Simulation summary

Formula & Functional & Remark & Result \\
\hline
Ge(100) deposited on GaSb(100) & r2SCAN+rVV10 & - & work of separation 1.37 J/m²; shortest distance across 2.42 Å; interface dipole 0.43 eV \\
ScAl3(111) deposited on monoclinic MoO2(010) & r2SCAN+rVV10 & - & work of separation 2.65 J/m²; shortest distance across 1.88 Å; contact potential -1.69 eV \\
SrCN2(01-12) deposited on Bi2Al4O9(010) & r2SCAN+rVV10 & - & work of separation 0.41 J/m²; shortest distance across 2.59 Å; interface dipole 0.11 eV \\
Sr(111) on Ta3N5(110) (pseudobrookite structure) & r2SCAN+rVV10 & this method failed its lab check & work of separation 1.61 J/m²; work of adhesion (at most twice the metal's surface energy) 0.86 J/m²; contact angle 0 degrees \\